| compound | space group | case | functional | remark | ²⁵Mg Fermi contact term a<sub>iso</sub> [MHz] | b(²⁵Mg) = (A∥ − a)/2 [MHz] |
|---|---|---|---|---|---|---|
| MgO | Fm-3m | Ga on Mg's site next to Li on Mg's site, charge -1, spin 1/2, about C2v symmetry, nucleus: Mg with 6 O at 2.07 to 2.14 Å, 4.09 Å from the atom with the most spin, mean of 2 alike | PBEsol on HSE06 geometries | this charge is never the stable one; the isotropic part lacks core polarization | -8.44 | -0.25 |
| cubic C | Fd-3m | Mg–Be defect pair (MgC–BeC), charge -1, spin 1/2, about Cs symmetry, nucleus: Mg with 1 Be at 1.91 Å and 8 C at 1.94 to 2.57 Å, part of the defect, 2.01 Å from the atom with the most spin | DFT-HSE06 | the isotropic part lacks core polarization | 11.6 | -3.74 |
| wurtzite OZn | P6<sub>3</sub>mc | Mg–Li defect pair (MgZn–LiZn), charge 0, spin 1/2, about Cs symmetry, nucleus: Mg with 4 O at 1.93 to 1.97 Å, part of the defect, 3.28 Å from the atom with the most spin | DD-PBE0 on HSE06 geometries | the isotropic part lacks core polarization | 0.19 | -0.08 |